reconstructed adsorbate-free β-Si3N4(0001), one impact of a neutral 15 eV Ar atom, incident along the normal, on a line that passes 1.78 Å from N 0.8 Å below the top and 0.46 Å from Si 1.9 Å below the top, slab at 0 K, depths below the host's highest atom, negative above it; r2SCAN molecular dynamics (remark: one trajectory, not a mean); increase in potential energy at t = 59.9 fs 9.23 eV; increase in potential energy at t = 76.7 fs 7.52 eV; increase in potential energy at t = 93.6 fs 5.59 eV; increase in potential energy at t = 107.6 fs 3.67 eV; increase in potential energy at t = 121.6 fs 3.30 eV; increase in potential energy at t = 135.7 fs 3.48 eV
additional O atom in a-Ni50Ta50, in one cell, at the most stable site, with nearby atoms Ta 2.06, Ta 2.10, Ta 2.18, Ta 2.20, Ta 2.31 Å away; r²SCAN (remark: a most stable site has a host atom moved to another place, and a lower one may have been missed; a learned potential made the glass); lowest of the three O vibrational frequencies with host atoms fixed 335 cm^-1; ν_2 of O (fixed host, ν_1 ≤ ν_2 ≤ ν_3) 376 cm^-1; vibrational frequency ν_max of O (highest of 3 modes, fixed host) 577 cm^-1
bare monoclinic ZrO2(-111), surface Zr atom (bonded to 6 O, and to N of the adsorbate; 1.0 Å below the adsorbate-free surface's top heavy atom; one of 3 alike) beside intact adsorbed ZrCp(NMe2)3, coverage 0.75 per nm²; r2SCAN ΔSCF on r2SCAN+rVV10 geometries (remark: its lab check passed, but had no case like this; less sure for a transition metal in a compound); E_B(Zr 3d5/2) − E_B(substrate Zr 3d5/2) -0.02 eV; initial-state part of BE(Zr 3d5/2) − BE(substrate Zr 3d5/2) 0.05 eV; final-state (screening) contribution to the Zr 3d5/2 binding energy shift from the substrate line -0.07 eV
bare CoSi2(111), ending in a Si-Co-Si trilayer, ordered monolayer of the amine C8H19N (R-NH2 → RNH2*, R = octyl), 3.28 molecules per nm², 2 per cell; r2SCAN+rVV10 on rev-vdW-DF2 geometries (remark: not checked against measurements); SAM formation energy per molecule vs the unfunctionalized surface and gas-phase precursor (negative if exothermic) -1.58 eV; surface work function prior to functionalisation 5.34 eV